{"formula": "SrPdGa3", "sg": "Cmcm", "case": "neutral palladium vacancy, Pd-rich", "xc": "DFT (r2SCAN)", "formation enthalpy [eV]": 2.20}
{"formula": "TiW7", "sg": "Im-3m", "case": "neutral tungsten vacancy, site 8c at 0.25 0.25 0.25, W-rich", "xc": "DFT (r2SCAN)", "formation enthalpy [eV]": 3.98}
{"formula": "La6BO6N3", "sg": "Cmcm", "case": "neutral oxygen vacancy, site 8f at 0 0.12 0.61, O-rich", "xc": "DFT (r2SCAN)", "formation enthalpy [eV]": 5.66}
{"formula": "Sc7Te", "sg": "Cmcm", "case": "neutral scandium vacancy, site 8f at 0 0.48 0.11, Sc-rich", "xc": "DFT (r2SCAN)", "remark": "ends as Te on Sc's site beside a vacancy of Te", "formation enthalpy [eV]": 1.48}